Calculated properties

| Formula | System | Theory | Bader charge of N (ground state) [e] | Change in the Bader charge of N (from the perfect crystal) [e] |
|---|---|---|---|---|
| wurtzite aluminum nitride | Be-for-Al substitution (BeAl), charge -1, atom: N with 1 Be at 1.83 Å and 3 Al at 1.86 Å, 1.8 Å from the defect | r2SCAN | -2.40 | 0.00 |